Q: What does DFT-r2SCAN give for alpha-lithium metaaluminate(10-14)?
A: The surface energy γ is 1.1 J m⁻².

Task: estimate the DFT-r2SCAN result for the (110) surface of Ba2CaMoO6 [Fm-3m].
Answer: E_vac − E_VBM 5.1 eV

Q: What does DFT-r2SCAN give for orthorhombic Zr2HgIn3(130) [Cmmm]?
A: The vacuum work function is 4.3 eV.

Q: What does DFT-HSE06 give for orthorhombic Ca3Sn2O7 [Cmc21]?
A: The magnetic moment is 0.0 μB per atom.

Q: What does r²SCAN+rVV10 give for RhAu4 [I4/m]?
A: The magnetic moment is 0.0 μB per atom.

Q: What does r²SCAN+rVV10 give for cubic ordered In0.875Ga0.125P [F-43m]?
A: The calculated band gap Eg is 1.0 eV.

Task: estimate the DFT-r2SCAN result for hexagonal Zr4AlN2 [P63/mmc].
Answer: formation energy -1.3 eV atom⁻¹

Task: estimate the the study of a defect (r²SCAN, against HSE06's band edges, with one trapped carrier's self-interaction removed) result for a Zn substitutional on Sc in orthorhombic Ba5Sc6O14 [Cmc21].
Answer: defect formation energy at mid-gap under the most favorable growth conditions -0.05 eV

Task: estimate the DFT-r2SCAN result for La16RuPd31B32C16 [I-42m] (remark: metallic, and in good metals electrons carry most of the heat).
Answer: mean sound velocity (Debye average) 3.05 km/s, maximum speed of sound in any direction 5.71 km/s, min. single-crystal sound speed (all directions) 2.50 km/s, longitudinal acoustic impedance of the polycrystalline aggregate 44.1 MRayl and κ_min (Cahill, 300 K) 0.95 W/mK

Q: What does DFT-r2SCAN give for rhombohedral yttrium cyanamide (Y2(CN2)3) [R-3c]?
A: The G is 22 GPa and the modulus of elasticity is 61 GPa.

Q: What does DFT-HSE06 give for rhombohedral KLuTe2 [R-3m]?
A: The calculated lowest direct bandgap is 3.14 eV.

Task: estimate the optB86b-vdW result for monoclinic TiW2O8 [C2/m].
Answer: volume 14 A^3/atom

Task: estimate the DFT-r2SCAN result for orthorhombic Fe5Ga3 [Fmm2].
Answer: max. atomic moment 2.78 μB, μ_0M_s 1.49 T, abs(P(EF)) 31 % and magnetic energy difference ΔE = E_other − EFM (lowest-energy other order) 26 meV per magnetic atom

Task: estimate the DD-RSH-CAM with spin-orbit coupling result for Ca2Ga2S5 [P-3m1].
Answer: calculated excess of the smallest direct bandgap over the fundamental bandgap at the DD-RSH-CAM level 0.00 eV

Task: estimate the DFT-r2SCAN result for orthorhombic Mn3Fe13(101) [Amm2].
Answer: surface energy γ 2.4 J m⁻²

Q: What does DFT-r2SCAN give for a (112)-oriented surface of tetragonal dipotassium acetylide (K2C2) [I41/acd]?
A: The E_vac − E_VBM is 3.5 eV.